{"formula": "AsPPo3", "sg": "P2/c", "case": "biaxial ε_∥ = +1.5%, (100) plane", "xc": "r2SCAN+D3(BJ)", "theoretical band gap [eV]": 0.00}